DFT results

Q: What does DFT-PBEsol give for rhombohedral BaLiCu2 (R3m, rhombohedral)?
A: The elastic constant C13 is 17.61 GPa, the elastic constant C33 is 41.56 GPa, the elastic constant C44 is 7.18 GPa, the Drude plasma energy (mean over directions) is 3.556 eV, the Drude plasma energy (in the basal plane) is 3.965 eV and the Drude plasma energy (along c) is 2.547 eV.

Task: estimate the DFT-PBEsol result for PdZn2 (P-3m1) (remark: without LO-TO splitting).
Answer: highest zone-center phonon 203 cm-1

Q: What does hybrid DFT (HSE06) give for CsKGeCl6 (F-43m) (remark: doubtful: it includes the strain energy of another functional's geometry)?
A: The energy of mixing from K2GeCl6 and Cs2GeCl6 in the I4/m structure is 7.220 meV/atom.

Q: What does DFT-PBEsol give for monoclinic Sc4PAsBi2 (P2/m, monoclinic)?
A: The calculated band gap is 0.00 eV.

Q: What does DFT (r2SCAN) give for Mn2GeTe4 (I-42m) (remark: doubtful: it relaxed to a cell whose proportions differ from the given one's by over 8%)?
A: The longitudinal speed of sound in a polycrystal is 2.821 km/s, the transverse speed of sound in a polycrystal is 1.480 km/s and the elastic Debye temperature is 153.4 K.

Task: estimate the PBEsol+D3 result for tetragonal oxygen difluoride (I41/amd, tetragonal) (at 1 GPa) (remark: without LO-TO splitting).
Answer: highest zone-center phonon 941 cm-1

Task: estimate the DFT (r2SCAN) result for AuAlS2 (C2/c) (+1.5% biaxial strain in the (001) plane).
Answer: longest distance from Al to its first shell of neighbours 2.526 Å and strain normal to the (001) plane -1.495 %

Task: estimate the r²SCAN-L result for tetragonal ScCoAl5 (P4/mmm, tetragonal).
Answer: formation energy -0.50 eV/atom